Computed values

Compound & Space group & System & Theory & T$_{C}$^MFA (total-energy mapping) [K] \\
\hline
Mn$_{2}$FeSbO$_{6}$ & R3 & transition: Curie & r2SCAN+U fit to orders, mean field & 395 \\
CrGeTe3 & R-3 & - & r2SCAN+rVV10 fit to orders, mean field & 224 \\
Ba2MnFeO6 & R-3m & transition: Curie & r2SCAN+U fit to orders, mean field & 157 \\
CrWF$_{6}$ & C2/m & transition: Curie & r2SCAN+U fit to orders, mean field & 132 \\